Computed values

YTiRh2 (space group P4/mmm)
functional: HSE12s
calculated band gap E$_g$: 0.00 eV

SrCaPt$_2$Cd (space group #44)
functional: r²SCAN+SOC
calculated band gap E$_g$: 0.00 eV

Zr2N2Se (space group P63/mmc), at 4 GPa
functional: TASK
calculated band gap E$_g$: 1.00 eV

ordered In$_{0.25}$Ga$_{0.75}$As (space group #25), -1% biaxial strain in the (010) plane
functional: HSE06 hybrid DFT
calculated band gap E$_g$: 0.94 eV
experiment: In0.25Ga0.75As (alloy, F-43m): band gap 1.18 eV (film, strained on GaAs, optical measurement)

Rb$_5$KO$_2$Te (space group #123)
functional: mBEEF
calculated band gap E$_g$: 0.42 eV

YRhCuZn (space group #216), on the lattice of YRhPdZn
functional: HSE06 hybrid DFT
calculated band gap E$_g$: 0.00 eV

MgHgZn2Se4 (space group P-4m2), -1.5% biaxial strain in the (001) plane
functional: TASK
calculated band gap E$_g$: 1.99 eV

ordered Sr$_{0.5}$Ca$_{0.5}$HgSn (space group #156)
functional: r2SCAN meta-GGA
calculated band gap E$_g$: 0.00 eV

SiO$_2$ (space group #1)
functional: r2SCAN meta-GGA
calculated band gap E$_g$: 6.53 eV
experiment: SiO2 (phase not stated): band gap 9.0 eV (indirect)

CaLu$_2$Ru (space group #123)
functional: HSE06 hybrid DFT
calculated band gap E$_g$: 0.00 eV

AlN (space group #160), -0.8% uniaxial strain along [0001]
functional: DSH
calculated band gap E$_g$: 6.18 eV
experiment: unstrained AlN (P63mc): band gap 6.02 eV

GeTe$_2$ (space group #60), +4.5% shear strain between [100] and [001]
functional: r2SCAN meta-GGA
calculated band gap E$_g$: 0.00 eV
experiment: GeTe2 (phase not stated): optical gap 0.82 eV (film, annealed at 100 °C, partly crystallised, Tauc plot)

Zn5Se3STe (space group Cm), +1% biaxial strain in the (001) plane
functional: GW (G0W0 from HSE06)
calculated band gap E$_g$: 2.57 eV

LaAlB$_2$O$_6$ (space group #148)
functional: HSE06 hybrid DFT
calculated band gap E$_g$: 7.09 eV

NaLiTeO4 (space group I-4)
functional: SCAN0
calculated band gap E$_g$: 5.95 eV

ordered Cd$_{0.4}$Zn$_{0.6}$Se$_{0.8}$Te$_{0.2}$ (space group #44)
functional: HSEsol+SOC
calculated band gap E$_g$: 1.23 eV